Simulation summary

Task: estimate the WC result for cubic V2AlO4 (starting space group Imma) (remark: not the ground state; doubtful: the cell's symmetry or starting geometry may have kept it from a lower structure).
Answer: max. atomic spin moment ms 1.716 μB

Task: estimate the DFT (PBE) result for Zn2CdMgO4 (Pm).
Answer: effective mass of electrons 0.27 m0